Task: estimate the transition-state theory on PBEsol with r²SCAN+rVV10's prefactor result for a single copper adatom at an A-type step, with its square microfacet, on Al(111) (remark: the same calculation in r2SCAN+rVV10 missed its lab check on barriers).
Answer: edge-diffusion jump rate per path along the base of the step at 25 °C 1400 s⁻¹, edge-diffusion jump rate per path along the base of the step at 100 °C 110000 s⁻¹, edge-diffusion jump rate per path along the base of the step at 250 °C 1.7e+07 s⁻¹ and edge-diffusion jump rate per path along the base of the step at 400 °C 2.8e+08 s⁻¹

Q: What does rev-vdW-DF2 give for HexSH adsorbed on bare β-Mo2N(001) (molecularly adsorbed at 0.69 per nm²) (remark: the surface is metastable, as it has a lower form; at best metastable, as a reacted form is lower in r2SCAN+rVV10)?
A: The minimum S-Mo distance between adsorbate S and surface Mo is 2.53 Å.

Q: What does r²SCAN + T-matrix give for Hf on In's site in ZnInGaO4 [R3m] (ordered model, charge +1) (remark: not checked against measurements; the defect's scattering is probably a little low; a weak resonance can come from the cell's size; the real, disordered material conducts heat much less well)?
A: The phonon-scattering resonance frequency f_res is 1.3 THz.

Task: estimate the CCSD(T)//ωB97X-D3(BJ) result for the gas-phase dissociation CF2CFCF2 → C2F3 + CF2 (parent molecule: pentafluoroallyl radical) (remark: not checked against measurements).
Answer: BDE at 0 K 3.15 eV

Task: estimate the HSE06 result for a Ge–vacancy defect pair (Ge_Zr–V_O) in m-zirconia (ground-state structure at each charge state q) (remark: its two charges lie on unlike sites or axes; it may have changed its form; not checked against measurements).
Answer: (+2/0) charge transition level above the VBM at +2% biaxial strain in the (001) plane 3.001 eV

Task: estimate the ωB97M-V/SMD//B3LYP-D4 result for the wet-etch step in which aqueous F⁻ breaks the Si-Br bond of SiH2(SiH3)-Br (a model cluster for silicon previously etched with a halogen) (associative pathway, 3 additional explicit waters, etchant concentration 1 mol/L) (remark: this method missed its lab check; no saddle was found, so a constrained structure stands in for it).
Answer: TS1 electronic energy relative to the free reactants (Si-F bond forms) -24.2 kJ mol⁻¹ and electronic energy of TS2 (Si-Br bond cleavage) relative to the separated reactants -75.3 kJ mol⁻¹

Task: estimate the PW6B95-D3(BJ)//ωB97X-D3(BJ) result for the reactant complex of the gas-phase reaction HfCpCl3 + Si(OH)(OSiH3)3 → HfCp(OH)Cl2 + SiCl(OSiH3)3 (singlet; second reactant: a molecular model of a lone silanol; surface modeled: silica) (remark: not checked against measurements).
Answer: enthalpy relative to the separated reactants at 298 K -68.5 kJ mol⁻¹

Task: estimate the r2SCAN result for a C–C defect pair (C_O–C_O) in monoclinic hafnium oxide (charge +2, at a 3-fold site of O, C1 symmetry, atom: one of the defect's two C, with 1 C and 3 Hf as neighbours).
Answer: single-atom spring constant k_max along the stiffest direction with all other atoms clamped 82.6 eV/Å², self-force constant along the middle principal axis with the rest of the lattice frozen 10.5 eV/Å² and on-site force constant along the softest direction (all other atoms fixed) 5.41 eV/Å²

Task: estimate the ωB97M-V//ωB97X-D3(BJ) result for the gas-phase dissociation GeMe2Cl2⁺ → GeMeCl2 + CH3⁺ (remark: not checked against measurements).
Answer: dissociation energy (T = 0 K) 3.01 eV

Task: estimate the ωB97M-V//ωB97X-D3(BJ) result for non-resonant production of the fragment ion pair Bi⁺ + NH2⁻ by electron impact on gaseous Bi(NH2) (remark: not checked against measurements; an atom's spin-orbit lowering may be too small).
Answer: thermodynamic threshold energy at 0 K 8.62 eV

Q: What does PBEsol on r²SCAN+rVV10 geometries give for an isolated TiO2(100) slab of 8 cation layers cleaved from bulk anatase (I41/amd) (2×1 slab, coverage of 7 H2O per 72 Å² on each face) (remark: not checked against measurements; these methods wrongly put other TiO2 phases below rutile)?
A: The relative energy (bulk P42/mnm rutile plus free H2O at 0 K taken as zero) is -245.9 meV per cation and the bulk transformation energy from rutile (P42/mnm) to the polymorph from which the slab was cut is -63.4 meV per cation.

Q: What does LDA give for perovskite PbTiO3 ((001) film at 0% biaxial strain, space group Amm2, pseudocubic axes a ≤ b) (remark: not checked against measurements; the cell is polar, so this may be a frozen ferroelectric's response)?
A: The formal-charge ionic polarization is 40.3 μC/cm².

Q: What does rev-vdW-DF2 give for CH2CH adsorbed on Ni(111)?
A: The q_ads (Bader) is -0.38 e, the adsorption-induced work function change at a coverage of one adsorbate per 0.85 nm² is -0.45 eV and the highest-frequency harmonic mode of the adsorbate is 3063 cm^-1.

Q: What does scalar-relativistic ωB97M-V give for a single gas-phase pair of neutral V and Cd atoms (lowest-energy state found, zero impact parameter, as a function of c.m. collision energy) (remark: not checked against measurements)?
A: The r_min(E = 1 eV) is 2.228 Å, the r_min(E = 3 eV) is 1.998 Å, the r_min(E = 10 eV) is 1.678 Å, the r_min(E = 30 eV) is 1.388 Å, the r_min(E = 100 eV) is 1.081 Å and the r_min(E = 300 eV) is 0.828 Å.

Q: What does transition-state theory on rev-vdW-DF2//r²SCAN+rVV10 give for the reaction Ru(dmbd)(CO)3 → Ru(dmbd)(CO)2* + CO (Ru(dmbd)(CO)3 = tricarbonyl(2,3-dimethylbutadiene)ruthenium) at a full inhibitor layer of acetic acid (bound by AcOH + OH* → C2H3O2* + H2O; 3.4 per nm²), less one molecule per cell, on amorphous SiO2 surface with an OH density of 4.1 nm⁻² (1.45 nm² supercell, gas pressure 10 Pa) (remark: not checked against measurements; one patch of a glass that a learned potential made; the slab has a lower form; with estimated vibrations)?
A: The lg(k/s⁻¹) for the reaction starting from the adsorbed state, 250 °C is -4.0.

Q: What does RPBE on rescaled rev-vdW-DF2 geometries give for C in place of one N atom in the top plane of the TiN(100) surface (remark: the same calculation in rev-vdW-DF2 missed its lab check on pure metals; run without spin, though it may be magnetic)?
A: The substitution energy (C taken from gaseous CH4 minus 2 H2, N returned to gaseous NH3 minus 3/2 H2) is 1.93 eV and the segregation energy relative to the equivalent site 4.3 Å below the surface (negative if this site is favored) is 0.25 eV.